Simulation summary

- Σ59 (3 3 10)[1-10] symmetric tilt grain boundary in bcc W: RPBE (remark: not checked against measurements) work of separation 4.59 J/m²
- the Σ9 (114)[1-10] symmetric tilt grain boundary in fcc Rh: DFT-PBEsol (remark: not checked against measurements) work of separation 4.74 J/m²
- the Σ61 (650)[001] symmetric tilt grain boundary in fcc Cu: RPBE (remark: not checked against measurements; a lower structure may exist; may depend on the cell's size) work of separation 2.36 J/m²
- the (41-53) twin boundary in hcp Ru: DFT-PBEsol (remark: not checked against measurements) work of separation 4.97 J/m²
- Σ99 (557)/[1-10] symmetrical tilt grain boundary in face-centered cubic iridium: DFT-r2SCAN (remark: not checked against measurements; a lower structure may exist) work of separation 4.07 J/m²
- junction of two bcc Mo(110) electrodes separated by O at 7.1 atoms per nm², listed from the bottom up, close-packed rows parallel: DFT-PBEsol (remark: the same calculation in r2SCAN missed its lab check; an idealized interface; a lower structure may exist) work of separation (at the weakest cut) 3.41 J/m²